r2SCAN predicts that a (110)-oriented surface of cubic CaPdBi (F-43m) (t_film = 9.5 Å) has a mean nearest-neighbor separation of 2.803 Å, a film thickness measured between the outermost atomic centers of 7.181 Å and a separation of the closest pair of atoms of 2.780 Å.
PBEsol+DMFT predicts that monoclinic V2MnSn2Si4 (C2) has a largest long-lived d-shell local moment in the paramagnetic state of 0.868 μ_B, an instantaneous d-shell moment (maximum over sites) of 2.112 μ_B and a quasiparticle mass enhancement factor m*/m_b of 1.668.